vacuum-separated Hf0.5Zr0.5O2 (001) slab containing 6 cation layers and constructed from the monoclinic structure (space group P21/c), Hf and Zr in alternate planes, 2×1 cell, bare, doped with 2 N for O and 1 O vacancy per 53 Å² cell, dopants in the second cation layer at the face with the lower vacuum level before doping
functional: r2SCAN+rVV10
remark: not checked against measurements
mean change in the bond vectors far from the dopants: 0.06 Å

a free-standing (110) film of 6 cation layers cut from rutile (P42/mnm) GeO2, 2×1 cell, bare, doped with 2 N for O and 1 O vacancy per 36 Å² cell, dopants in the second cation layer
functional: r2SCAN+rVV10
remark: not checked against measurements
mean change in the bond vectors far from the dopants: 0.01 Å